Simulation summary

PBE+D3(BJ) predicts that InBi [P4/nmm] (-1.2% uniaxial strain along [001]) (remark: doubtful) has a density of states within about 0.2 eV of the Fermi energy of 0.319 states/eV per atom.
DFT-PBE predicts that Pb8S6SeTe [R-3m] (-0.5% uniaxial strain along [0001]) has an average lateral strain of 0.167 %.
DFT-PBE gives Fe2GaN3 [Imm2] (+2.4% biaxial strain in the (100) plane) an a of 3.051 angstrom, a lattice parameter b of 9.671 angstrom, a length of lattice vector c of 4.328 angstrom, a crystallographic density Dx of 5.811 g/cm3, a mean NN distance of 1.867 angstrom and a minimum distance from N to its nearest neighbors of 1.842 angstrom.
rev-vdW-DF2 gives SnGeC8 [R3m] a calculated VBM–CBM gap of 0.00 eV.
MACE-MPA-0 (machine-learned potential) predicts that AuBS2 [I-42d] has a cell volume per atom of 16.3 A^3/atom.
DFT-PBE predicts that ordered NiGe0.25Si0.75 [Pm] (on the lattice of Pt4GeSi3) has a mean NN distance of 2.418 angstrom and a mean distance d_avg of the 10 nearest atoms from the Ni site of 2.719 angstrom.
PET-OMat-S (machine-learned potential) predicts that CaCdC2O6 [R-3] has a cell volume per atom of 12.4 A^3/atom.
DFT-PBEsol predicts that Si2CGe [I-42d] (+1% biaxial strain in the (001) plane) (remark: doubtful: the gap is so narrow that the bands may be inverted) has an electron effective mass m* of 0.24 mₑ.